First-principles data

DFT (PBEsol) gives LiZnAuSn in F-43m, cubic a density of states within about 0.2 eV of the Fermi level of 0.239 states/eV per atom.

DFT (PBEsol) gives Ga4PAsSb2 in Cm (+1.6% biaxial strain in the (001) plane) a lattice constant a of 13.85 Å, a lattice constant b of 4.193 Å, a lattice constant c of 7.076 Å, a density of 5.170 g/cm³, a mean distance to the nearest neighbour of 2.477 Å and a shortest distance from As to its first shell of neighbours of 2.475 Å.